Formula & Symmetry & System & Method & Remark & Surface formation energy [J m⁻²] \\
\hline
Y2CoZn & Fm-3m & (110) surface plane, 9.6 Å film & MACE-MPA-0 (machine-learned potential) & - & 0.97 \\
NbNiGe & Pnma & (100) surface plane, 12.5 Å film & vdW-DF3-opt1 & doubtful: it includes the strain energy of another functional's geometry & 2.89 \\